Calculated properties

Within HSE06, oxygen-vacancy–sulfur complex near the interface of an amorphous La2O3 film on amorphous SiO2 (at a depth of 0.5 Å in amorphous La2O3 from interface 1) (remark: one site in one model; shallow levels aren't counted; includes a wider rearrangement of the stack; its depth differs with its charge) is found to have a stable charge with the Fermi level at the VBM of amorphous La2O3 of 2 e and a stable charge with the Fermi level at the CBM of amorphous La2O3 of -2 e.